formula; system; functional; remark; segregation energy from a substitutional site in bulk Mo (negative if bound) (most stable site) [eV]
Ga at the Σ13 (431)[-111] symmetric tilt grain boundary in bcc Mo; one solute atom per 1.01 nm²; DFT (r2SCAN); this method missed its lab check; -0.45